Computed values

Calculations on a single Sn adatom on bare NiAl(110) (unreacted with the surface) with r2SCAN+rVV10 (remark: this method missed its lab check) yield an atomic binding energy to the surface, referenced to the atom in vacuum (positive if bound) of 3.87 eV.
With r2SCAN+rVV10, we obtain for a single Ag adatom on bare C54-TiSi2(001) (including any reaction with the surface) (remark: this method missed its lab check; may include a change of the surface itself; it reacts with the surface, and a lower structure may well be missing; the thin slab distorts; the surface is metastable, as it has a lower form) an atomic binding energy to the surface, referenced to the atom in vacuum (positive if bound) of 3.11 eV.
Calculations on a single Mn adatom on α-cristobalite SiO2(101) with 2.4 OSiMe3 and 2.4 OH per nm² (unreacted with the surface) with GGA-PBEsol (remark: the same calculation in r2SCAN+rVV10 missed its lab check; an atom lies within the surface) yield an atomic binding energy to the surface, referenced to the atom in vacuum (positive if bound) of 0.32 eV.
Calculations on a single Co adatom on β-Si3N4(10-10) with 4.5 NH2 and 4.5 NH per nm² (unreacted with the surface) with r2SCAN+rVV10 (remark: this method missed its lab check; may include a change of the surface itself) yield an atomic binding energy to the surface, referenced to the atom in vacuum (positive if bound) of 1.38 eV.
Calculations on an isolated Ru atom on bare Ge(100) with tilted surface dimers in p(2×2) order (including any reaction with the surface) with HSE06+D3(BJ)//r2SCAN+rVV10 (remark: the same calculation in r2SCAN+rVV10 missed its lab check; an atom lies within the surface; it reacts with the surface, and a lower structure may well be missing) yield an atomic binding energy to the surface, referenced to the atom in vacuum (positive if bound) of 5.55 eV.
With GGA-PBEsol, we obtain for Ni on 1L 1T-PtSe<sub>2</sub> (one adsorbed atom) (unreacted with the surface) (remark: the same calculation in r2SCAN+rVV10 missed its lab check) an atomic binding energy to the surface, referenced to the atom in vacuum (positive if bound) of 3.57 eV.
With r2SCAN+rVV10, we obtain for Re adatom on clean wz-ZnO(10-10), single-adatom limit (unreacted with the surface) (remark: this method missed its lab check; rests on an intact structure that is metastable against reacting with the surface) an atomic binding energy to the surface, referenced to the atom in vacuum (positive if bound) of 2.16 eV.
With rev-vdW-DF2, we obtain for a single Mg adatom on 4H-SiC(0001), with one H on each top Si atom (unreacted with the surface) (remark: the same calculation in r2SCAN+rVV10 missed its lab check) an atomic binding energy to the surface, referenced to the atom in vacuum (positive if bound) of 0.12 eV.
Calculations on a single Cu adatom on clean IrO<sub>2</sub>(110) (unreacted with the surface) with GGA-PBEsol (remark: the same calculation in r2SCAN+rVV10 missed its lab check; may include a change of the surface itself; the thin slab distorts) yield an atomic binding energy to the surface, referenced to the atom in vacuum (positive if bound) of 3.15 eV.
With r2SCAN+rVV10, we obtain for a single W adatom on Si(100)-(2×1), with one Cl on each dimer atom (including any reaction with the surface) (remark: this method missed its lab check; an atom lies within the surface; it reacts with the surface, and a lower structure may well be missing) an atomic binding energy to the surface, referenced to the atom in vacuum (positive if bound) of 5.11 eV.
With HSE06+D3(BJ)//r2SCAN+rVV10, we obtain for Ti adatom on α-Al<sub>2</sub>O<sub>3</sub>(0001)–OH with 15.3 bridging OH/nm², single-adatom limit (including any reaction with the surface) (remark: the same calculation in r2SCAN+rVV10 missed its lab check; includes the adatoms' reaction with the surface's H; it reacts with the surface, and a lower structure may well be missing) an atomic binding energy to the surface, referenced to the atom in vacuum (positive if bound) of 5.82 eV.
With r2SCAN+rVV10, we obtain for the Fe monomer on monolayer WS<sub>2</sub> (unreacted with the surface) (remark: this method missed its lab check) an atomic binding energy to the surface, referenced to the atom in vacuum (positive if bound) of 1.65 eV.
With GGA-PBEsol, we obtain for a single Mg adatom on clean RuO<sub>2</sub>(110) (unreacted with the surface) (remark: the same calculation in r2SCAN+rVV10 missed its lab check; the slab's magnetism may be an artefact) an atomic binding energy to the surface, referenced to the atom in vacuum (positive if bound) of 3.01 eV.
Calculations on a single Pd adatom on bare rutile TiO2(110) (unreacted with the surface) with r2SCAN+rVV10 (remark: this method missed its lab check; depends on the slab's thickness) yield an atomic binding energy to the surface, referenced to the atom in vacuum (positive if bound) of 2.00 eV.
With GGA-PBEsol, we obtain for a single Mg adatom on monolayer h-BN (unreacted with the surface) (remark: the same calculation in r2SCAN+rVV10 missed its lab check) an atomic binding energy to the surface, referenced to the atom in vacuum (positive if bound) of 0.06 eV.
With HSE06+D3(BJ)//r2SCAN+rVV10, we obtain for the Co monomer on monolayer MoTe<sub>2</sub> (unreacted with the surface) (remark: the same calculation in r2SCAN+rVV10 missed its lab check; an atom lies within the surface) an atomic binding energy to the surface, referenced to the atom in vacuum (positive if bound) of 2.50 eV.